DFT results

formula, case, theory, remark, lower bound of the common logarithm of the bare Si to Al2O3 uptake-rate ratio at T = 400 °C, lower bound of the common logarithm of the bare Si to Al2O3 uptake-rate ratio at T = 500 °C, lower bound of the common logarithm of the bare Si to Al2O3 uptake-rate ratio at T = 600 °C, "log10 uptake rate ratio (bare Si/Al2O3, 400 °C, upper bound)", "log10 uptake rate ratio (bare Si/Al2O3, 500 °C, upper bound)", "log10 uptake rate ratio (bare Si/Al2O3, 600 °C, upper bound)"
clean silicon (100) with p(2×2) buckled dimers versus amorphous Al2O3 with OH groups at a density of 7.2 nm⁻², "initial uptake of PH3 with no inhibitor, precursor pressure of 10 Pa", transition-state theory on rev-vdW-DF2//r2SCAN+rVV10 (no better than guessing on published processes), "this method missed its lab check on sticking probabilities; first steps on ideal surfaces, not a film's selectivity; one patch of a glass that a learned potential made; the limits are for a further step that takes 1 s or no time; the slab has a lower form; this approach missed its lab check on selectivity; uptake on bare Si may be too low", 6.7, 4.1, 2.1, 17.6, 16.0, 14.5